1. reaction MoCp(CO)2(NO)(g) + 4 H2O(g) → Mo(s) + 7 CO(g) + 13/2 H2(g) + 1/2 N2(g): r2SCAN+rVV10//rev-vdW-DF2 (remark: this method missed its lab check, putting depositions too far uphill) electronic reaction energy 9.05 eV, reaction free energy with each gas at 1 bar (200 °C) 1.62 eV, reaction free energy with each gas at 1 bar (300 °C) 0.40 eV, reaction free energy with each gas at 1 bar (400 °C) -0.83 eV
2. the reaction Al(C2H5)Cl2* → Al(C2H5)Cl* + Cl* on Al/Co-terminated CoAl(110): rev-vdW-DF2 (remark: the saddle is mainly another motion than the bond's breaking) Al-Cl distance in the transition state (breaking bond) 2.33 Å, magnitude of the transition state's imaginary frequency (rigid slab) 13 cm-1, net Bader charge on the adsorbate in the transition state -0.11 e, zero-point correction to the forward barrier -0.01 eV
3. surface reaction SiI2OC(CH3)(CHC(CH3)(O))(ads) → SiIOC(CH3)(CHC(CH3)(O))(ads) + I(ads) on IrSi(011) with Si termination (b < a < c setting): rev-vdW-DF2 (remark: this method missed its lab check) activation barrier from the adsorbed reactant 0.20 eV
4. aqueous cleavage of the Sn-O bond of Sn(OH)3-OGa(OH)2(H2O) (a cluster model of an oxide of In, Ga, Zn or Sn, such as IGZO or ITO) by water, +3 explicit H2O, pure H2O, hydrolysis: ωB97M-V/SMD//B3LYP-D4 (remark: this method missed its lab check; includes the metal's uptake of water; the metal may hold too few waters; forms with a further bridge, which can be much lower, were left out) electronic energy of the reactant complex relative to the separated reactants -133.8 kJ/mol, electronic energy of the transition state relative to the separated reactants (Sn-O breaks) -86.3 kJ/mol, electronic energy of the product complex relative to the separated reactants -97.5 kJ/mol
5. bare (0001) surface of α-Al2O3, reaction AlCl3* + CO(g) → AlCl3(CO)* at a top Al atom (originally bonded to 3 O), 1.37 nm² surface cell: rev-vdW-DF2//r2SCAN+rVV10 (remark: not checked against measurements; a state may be metastable) reaction energy of the ligand's uptake 2.00 eV
6. isolated slab with 6 metal-atom layers built from bulk ferroelectric Pca21 ZrO2 in the (001) orientation, c polar, 53 Å² 1×2 cell, 2 × (OH⁻ on the P+ surface, H⁺ on the P− surface), 1 Sr replacing Zr in the outermost cation layer at P−, 1 oxygen vacancy per cell: r2SCAN+rVV10 (remark: not checked against measurements) solution energy (taking up rock-salt SrO and giving off monoclinic ZrO2) -1.432 eV per Sr
7. single gas-phase pair of neutral Pd atoms, zero of energy at infinitely separated atoms, lowest electronic state obtained: scalar-relativistic r2SCAN (remark: not checked against measurements) interaction energy (1.4 Å apart) 34.70 eV, interaction energy (1.5 Å apart) 21.24 eV, interaction energy (1.6 Å apart) 12.65 eV, interaction energy (1.8 Å apart) 3.687 eV, interaction energy (2 Å apart) 0.184 eV, interaction energy (2.2 Å apart) -1.096 eV
8. hydroxylated monoclinic ZrO2(-111), with 4.5 bridging OH per nm², O atom (in CHO2; bonded to C, and to Zr of the surface; one of 2 alike) of reacted HCOOH (split into CHO2 (on Zr) and H (on O)), coverage 0.75 per nm²: PBEsol ΔSCF on r2SCAN+rVV10 geometries (remark: its lab check passed, but had no case like this; other products may be lower) core-level O 1s binding energy (from the vacuum level of the adsorbate-free surface, calibrated to one measured line) 537.17 eV, core-level O 1s binding-energy shift (relative to the substrate's own line) 2.34 eV
9. amorphous oxide of Ga and Zn in the atomic ratio 1:5, Zn atom (bonded to 4 O; 3.43 Å from the defect) at interstitial H (charge -1; as H on metal; nearest metals Zn at 1.7 Å, Zn at 2.0 Å, Zn at 2.2 Å, Zn at 3.0 Å and Ga at 3.2 Å): LAK on r2SCAN geometries (remark: such values missed their lab check; a learned potential made the glass; usually not the lowest form at this charge) quadrupole coupling C_Q of ⁶⁷Zn 20.3 MHz
10. H adsorbed on clean AlN(10-10), coverage 4.3 nm⁻², 0.93 nm² surface cell: r2SCAN+rVV10 mean Bader charge (added H bonded to 1 Al) -0.78 e, mean H-Al bond length (added H bonded to 1 Al) 1.601 Å
11. pseudomorphic iridium on titanium (0001): r2SCAN+rVV10 biaxial misfit strain (positive if stretched) (against its own fcc (111)) 8.0 %
12. amorphous oxide of In and Zn in the atomic ratio 1:3, Zn atom (bonded to 4 O; 3.41 Å from the defect) at an O vacancy holding one H (charge +1; as H on metal; the missing O was bonded to 2 In and 2 Zn; nearest metals In at 2.1 Å, Zn at 2.2 Å, In at 2.5 Å, Zn at 2.7 Å and Zn at 2.7 Å): r2SCAN (remark: not checked against measurements; a learned potential made the glass; without the cell's charged background, about 0.2 eV higher per unit of positive charge; with the core hole its sign may differ) initial-state Zn 1s binding-energy shift (relative to its element's mean in the defect-free film) 0.14 eV, initial-state Zn 1s binding-energy shift (relative to the same atom without the defect) 0.05 eV
13. bare Cu(111) slab, reaction MoCl5 → MoCl4* + Cl* at a full inhibitor layer of acetylacetone (enol) (bound by Hacac → C5H7O2* + ½ H2; 2.7 per nm²), less one molecule per cell,, 1.48 nm² supercell: optB88-vdW//r2SCAN+rVV10 (remark: not checked against measurements) reaction energy (from the separated reactants to the adsorbed products) -3.20 eV
14. interstitial O near the a-Al2O3/a-InGaZnO4 interface, 5.3 Å into the amorphous InGaZnO4 from interface 2, bonded to 1 Ga + 1 O + 1 Zn at charge +2, bonded to 1 Ga + 2 In at charge -2: HSE06 (remark: one site in one model; the defect moves or rebonds away from this site; its depth differs with its charge; this method missed its lab check; includes rebonding) mass-weighted displacement ΔQ between the charge states (+2/+1) 16.8 amu^½ Å
15. HCN adsorbed on the Co/Si-terminated CoSi2(110) surface: detailed balance with unit sticking on rev-vdW-DF2 (remark: this method missed its lab check on binding energies) log10 of the desorption rate constant in s⁻¹ (200 °C) 2.2, log10 of the desorption rate constant in s⁻¹ (300 °C) 4.8, log10 of the desorption rate constant in s⁻¹ (400 °C) 6.6
16. gas-phase dissociative electron attachment e⁻ + GeMe2(iPr) → GeMe2⁻ + iPr: ωB97M-V//ωB97X-D3(BJ) (remark: not checked against measurements) thermochemical threshold energy at 0 K 1.24 eV
17. corundum-type gallium oxide, Al substitutional on Ga (Al_{Ga}), with 1 × 10²⁰ cm⁻³ of charge-neutral defects: PBEsol (partly with r2SCAN force constants) + T-matrix and Boltzmann transport (remark: the same calculation in r2SCAN missed its lab check) lattice thermal conductivity at 300 K (perpendicular to c) 14.6 W/(m K), lattice thermal conductivity at 300 K (along c) 15.2 W/(m K)
18. neutral H atom interacting with a neutral Re atom in vacuum, zero of energy at infinitely separated atoms, lowest electronic state obtained: scalar-relativistic Hartree-Fock (remark: not checked against measurements) interaction energy (0.07 Å apart) 8175.8 eV, interaction energy (0.1 Å apart) 4657.9 eV, interaction energy (0.125 Å apart) 3190.8 eV, interaction energy (0.15 Å apart) 2286.6 eV, interaction energy (0.2 Å apart) 1272.1 eV, interaction energy (0.25 Å apart) 772.1 eV
19. amorphous In-Ga oxide (In:Ga = 1:1), O atom (neighbours Ga at 1.83 Å (which has 4 O), In at 2.14 Å (4 O), In at 2.17 Å (6 O); 2.18 Å from the defect) at an O vacancy (charge +2; the missing O was bonded to 1 In and 2 Ga; nearest metals Ga at 2.3 Å, Ga at 2.3 Å, Ga at 2.6 Å, Ga at 2.8 Å and In at 3.1 Å): r2SCAN with a full core hole (remark: such values missed their lab check; a learned potential made the glass) shift of the onset of the O K-edge absorption (relative to the same atom without the defect) -0.19 eV, shift of the centroid of the O K-edge absorption (relative to the same atom without the defect) -0.11 eV
20. O_i in a-InGaZnO4 (quench rate 270 K/ps), at a site where it rests at charge 0 as a peroxide ion, with O bonded to Zn at 2.00 Å, In at 2.07 Å, Ga at 2.30 Å, and O bonded to Ga at 1.95 Å, In at 2.31 Å, In at 2.56 Å: HSE06 (relaxed in HSE06) (remark: a learned potential made the glass; not checked against measurements, and a related check on crystals missed; one site in one model) transition level below conduction band (0/-1) 0.77 eV, transition level above valence band (0/-1) 1.89 eV
21. unmodified cobalt (0001), ordered monolayer of the thiol C11H24OS (R-SH → RS* + ½ H2, R = 11-hydroxyundecyl): optB88-vdW on rev-vdW-DF2 geometries (remark: not checked against measurements; a small difference, which magnifies errors) reaction energy per added molecule (on going from 3.81 to 4.76 per nm², negative if favourable) -3.2 eV, reaction energy per added molecule (on going from 4.76 to 5.44 per nm², negative if favourable) -3.3 eV
22. monoclinic arsenic triselenide, Cl substitutional on Se (Cl_{Se}), 2-fold As-coordinated 4e site, d_avg = 2.41 Å, growth conditions minimizing the formation energy, μ_Cl = -1.2 eV and μ_Se = -0.23 eV with the elemental references set to zero: r2SCAN+rVV10 with HSE06 band edges (remark: not checked against measurements) formation energy with Fermi level at valence band top (charge +1) -0.04 eV, formation energy with Fermi level at valence band top (charge 0) 0.95 eV, formation energy with Fermi level at valence band top (charge -1) 2.46 eV, formation energy with Fermi level in mid gap 0.95 eV
23. cubic yttrium oxide, Ni substitutional on Y (Ni_{Y}), ground-state configuration in each charge state: r2SCAN (remark: not checked against measurements) transition level above valence band (+1/0) 0.94 eV, pressure coefficient of the transition level's height above the valence band (+1/0) 33 meV/GPa, pressure coefficient of the transition level's depth below the conduction band (+1/0) -5 meV/GPa
24. Ti3SiC2 (P63/mmc), r2SCAN structure: r2SCAN + Boltzmann transport with a constant relaxation time (remark: this method missed its lab check on Hall coefficients for a constant mean free path) ordinary weak-field Hall coefficient at 295 K (negative if electron-like) (field along a) -7.09 ×10⁻¹⁰ m³/C, ordinary weak-field Hall coefficient at 295 K (negative if electron-like) (field along c) 0.436 ×10⁻¹⁰ m³/C, ordinary weak-field Hall coefficient at 295 K (negative if electron-like) (averaged over directions) -4.58 ×10⁻¹⁰ m³/C
25. H2O2 on Ir(111) precovered with 0.25 ML O in fcc sites, (2×2) cell, associative (non-dissociative) adsorption at 0.98 nm⁻²: r2SCAN+rVV10 (remark: at best metastable, as a reacted form is lower in r2SCAN+rVV10) net Bader charge on the adsorbate 0.08 e, work function change on adsorption -0.12 eV
26. bare Ru(0001), reaction Hf(OtBu)4 → C16H35HfO4* + H* (by C-H scission; Hf(OtBu)4 = tetrakis(tert-butoxo)hafnium) at a full inhibitor layer of bis(dimethylamino)dimethylsilane (bound by SiMe2(NMe2)2 → SiC6H17N2* + ½ H2; 1.9 per nm²), 1.57 nm² cell, gas at 10 Pa: transition-state theory on rev-vdW-DF2//r2SCAN+rVV10 (remark: not checked against measurements; assumes that the H is carried off; the inhibitors move aside, over an unknown barrier; with estimated vibrations) log10 of the net rate per site in s⁻¹, ignoring competing reactions (150 °C) -20.6, log10 of the net rate per site in s⁻¹, ignoring competing reactions (250 °C) -17.8, log10 of the net rate per site in s⁻¹, ignoring competing reactions (350 °C) -15.8
27. the aqueous cleavage of the Si-O bond of Si(OH)F2-OSiH3 (a cluster model of SiO2) by H2PO4⁻, 3 further explicit waters, etchant at 1 mol/L, an alternative to the lowest path found, associative path: ωB97M-V/C-PCM//B3LYP-D4 (remark: this method missed its lab check) Gibbs energy barrier at 25 °C (largest rise from the reactants or any minimum reached first) 43.5 kJ/mol
28. amorphous HfO2 with 6.7 OH per nm², reaction [C5H13O2Si]* + HfCp(NMe2)3 → NMe2* + [C5H13O2Si]Hf(C5H5)(NMe2)2* (HfCp(NMe2)3 = (cyclopentadienyl)tris(dimethylamido)hafnium) at a full inhibitor layer of trimethoxy(propyl)silane (bound by Si(nPr)(OMe)3 + H* → SiC5H13O2* + CH4O; 2.5 per nm²), 1.19 nm² cell, gas at 10 Pa: transition-state theory on rev-vdW-DF2//r2SCAN+rVV10 (remark: not checked against measurements; from a constrained structure, not a true saddle; one patch of a glass that a learned potential made; the final products' energy is unknown; with estimated vibrations) log10 of the net rate per site in s⁻¹, ignoring competing reactions (150 °C) -39.7, log10 of the net rate per site in s⁻¹, ignoring competing reactions (250 °C) -33.5, log10 of the net rate per site in s⁻¹, ignoring competing reactions (350 °C) -29.2
29. gas-phase reaction RuI3 + NH3 → RuI2(NH2) + HI: transition-state theory on PBE0-D3(BJ) (remark: not checked against measurements; the saddle lies below the separated products; the products need a change of spin; the barrier from the reactants' complex may be much higher) log10 of the rate per molecule in s⁻¹ under 100 Pa of the co-reactant (200 °C) -5.5, log10 of the rate per molecule in s⁻¹ under 100 Pa of the co-reactant (300 °C) -3.9, log10 of the rate per molecule in s⁻¹ under 100 Pa of the co-reactant (400 °C) -2.8
30. H-free amorphous silicon oxycarbide with 9 at.% C (Si42C10O64 model), reaction Si-C + NH3 → Si-NH2 + H-C of one molecule with one Si-C bond, at one 1.89 Å bond picked as typical, with the attacked Si bonded to 3 O and 1 C, and the leaving C to 4 Si at angles of 107°, 114° and 117° to the bond, in the product: r2SCAN+rVV10 (remark: the glass is a bond-switching model) distance from the attacked Si to the leaving C 3.12 Å, distance from the attacked Si to the molecule's N 1.70 Å, distance from the molecule's N to the transferred H 2.20 Å, distance from the leaving C to the transferred H 1.07 Å
31. bare NiSi(010), in the setting Pnma, whose b is the shortest axis, HfCl4 adsorbed on a full inhibitor layer of aniline (bound by aniline → C6H6N* + H*; 2.7 per nm²), less one molecule per cell,, 1.13 nm² cell: r2SCAN+rVV10 (remark: not checked against measurements; the slab has a lower form) molecular adsorption energy (negative if bound) -1.37 eV
32. Tl atom dissolved interstitially in amorphous Pd78Cu6Si16, geometry-optimized from the largest cavities, site average: RPBE on r2SCAN geometries (remark: the same calculation in r2SCAN missed its lab check; a learned potential made the glass; single hops understate the barrier to diffusion) barrier of the easiest single hop 0.90 eV